## an O vacancy in amorphous InGaZnO4 of low density (5.24 g/cm³), 168-atom sample no. 3, Fermi level at the conduction band minimum, against ½O2
HSE06 (relaxed in HSE06) results
remark: a learned potential made the glass; not checked against measurements; corrected for the glass's own relaxation
formation energy at the most stable site (charge +2): 2.00 eV

## vacant O site in amorphous In–Ga–Zn oxide (In:Ga:Zn = 1:2:1), structure 5, 171 atoms per cell, E_F = E_C, μ = ½E(O₂)
HISS results
remark: a learned potential made the glass; not checked against measurements; corrected for the glass's own relaxation
formation energy at the most stable site (charge +2): 3.81 eV
formation energy at the most stable site (charge 0): 2.60 eV

## an O vacancy in amorphous In-Ga-Zn oxide (In:Ga:Zn = 3:2:1), 174-atom sample no. 7, Fermi level at the conduction band minimum, against ½O2
r2SCAN meta-GGA results
remark: a learned potential made the glass; not checked against measurements
formation energy at the most stable site (charge +2): 2.09 eV
formation energy at the most stable site (charge 0): 2.73 eV

## missing oxygen atom in the amorphous In₂O₃ network, structure 4, 180 atoms per cell, E_F = E_C, μ = ½E(O₂)
r2SCAN meta-GGA results
remark: a learned potential made the glass; not checked against measurements; corrected for the glass's own relaxation; the neutral vacancy may ionise in a larger cell
formation energy at the most stable site (charge 0): 2.51 eV

## vacant O site in amorphous In–Ga–Zn oxide (In:Ga:Zn = 4:1:1), structure 3, 174 atoms per cell, E_F = E_C, μ = ½E(O₂)
HSE06 hybrid DFT results
remark: a learned potential made the glass; not checked against measurements
formation energy at the most stable site (charge +2): 1.97 eV
formation energy at the most stable site (charge 0): 2.63 eV

## vacant O site in amorphous In–Ga–Zn oxide (In:Ga:Zn = 5:1:3), structure 1, 168 atoms per cell, E_F = E_C, μ = ½E(O₂)
HSE06 hybrid DFT results
remark: a learned potential made the glass; not checked against measurements; corrected for the glass's own relaxation
formation energy at the most stable site (charge +2): 1.42 eV
formation energy at the most stable site (charge 0): 2.26 eV

## vacant O site in amorphous In–Ga–Zn oxide (In:Ga:Zn = 1:1:4), structure 2, 156 atoms per cell, E_F = E_C, μ = ½E(O₂)
HISS results
remark: a learned potential made the glass; not checked against measurements; corrected for the glass's own relaxation
formation energy at the most stable site (charge +2): 2.69 eV

## an O vacancy in amorphous In-Ga-Zn oxide (In:Ga:Zn = 5:1:6), 162-atom sample no. 7, Fermi level at the conduction band minimum, against ½O2
r2SCAN meta-GGA results
remark: a learned potential made the glass; not checked against measurements; corrected for the glass's own relaxation
formation energy at the most stable site (charge +2): 1.39 eV